* FePt in R-3m, No. 166, (0001)-plane biaxial strain: -3%, cell clamped out of plane: MACE-MPA-0 (machine-learned potential) (remark: not the ground state) energy relative to the unstrained cell 36.02 meV/atom, mean in-plane stress, positive in tension -15.25 GPa